First-principles data

DFT (r2SCAN) predicts that an O atom (neighbours Ga at 1.83 Å (which has 4 O), Ga at 1.84 Å (4 O), Zn at 2.03 Å (4 O)) in low-density non-crystalline InGaZnO4 (mass density 4.75 g/cm³) (quenched, defect-free, sample ID 2) (remark: not checked against measurements; a learned potential made the glass) has a ΔEB(O 1s, initial state) with respect to the pristine-film O average of 0.45 eV.